{"compound": "antipolar orthorhombic (Pbca) HfO2 doped with 6.25 cat.% La, charge-compensated by oxygen vacancies on 1.56% of the O sites", "system": "0% biaxial strain relative to the polar phase's (111) plane, lowest-energy orientation for this phase, one Hf30La2O63 SQS cell", "method": "r2SCAN+rVV10", "mean Bader charge on La atoms [e]": 2.13, "mean Bader charge on Hf atoms [e]": 2.73, "mean Bader charge on O atoms [e]": -1.36}
{"compound": "La,V co-doped antipolar orthorhombic Pbca HfO2 with 9.38% La and 9.38% V on the cation sites", "system": "zero stress, one Hf26La3V3O64 special quasirandom structure (SQS)", "method": "r2SCAN+rVV10", "mean Bader charge on La atoms [e]": 2.15, "mean Bader charge on Hf atoms [e]": 2.72, "mean Bader charge on V atoms [e]": 2.34, "mean Bader charge on O atoms [e]": -1.32}